Task: estimate the SCAN result for Pb$_3$ZrSn$_2$O$_9$ (space group #38) (remark: doubtful: it includes the strain energy of another functional's geometry).
Answer: enthalpy of formation -2.02 eV per atom

Task: estimate the revTPSS result for Ru$_3$Rh (space group #25).
Answer: average DOS within approximately ±0.2 eV of the Fermi level 0.896 states/eV per atom and mean magnitude of the group velocity on the Fermi surface 5.031 10⁵ m/s